Simulation summary

- Si, Au_Si–Naᵢ center, charge +1, spin 1/2, about Cs symmetry, nucleus: Si with 3 Si at 2.33 to 2.36 Å and 1 Au at 2.42 Å, with the most spin, mean of 2 alike: PBEsol on HSE06 geometries (remark: the ground state is unsure) spin density integrated over the atom's Voronoi cell 0.130 electrons
- HfO₂ in Pca2₁, #29, Lu_Hf, charge 0, spin 1/2, about C1 symmetry, nucleus: Lu with 7 O at 2.13 to 2.43 Å, part of the defect, 4.66 Å from the atom with the most spin: r2SCAN on HSE06 geometries (remark: a lower, rearranged state exists; the defect's images may have set the spin's place; the electron may be partly the host's own) spin density integrated over the atom's Voronoi cell 0.014 electrons
- 4H-SiC, Be_Si–F_C center, 4H polytype, charge 0, spin 1/2, on the hexagonal site of Si and the quasi-cubic site of C, about C1 symmetry, nucleus: Si with 4 C at 1.87 to 1.89 Å, 2.92 Å from the atom with the most spin: DD-PBE0 on HSE06 geometries (remark: this charge is never the stable one) spin density integrated over the atom's Voronoi cell 0.028 electrons
- HfSiO4 in I41/amd, La on Hf's site next to P on Si's site, charge +1, spin 1/2, about C2v symmetry, nucleus: P with 4 O at 1.53 to 1.54 Å, part of the defect, 5.31 Å from the atom with the most spin: r2SCAN on HSE06 geometries (remark: not a gapped ground state in this method) spin density integrated over the atom's Voronoi cell 0.000 electrons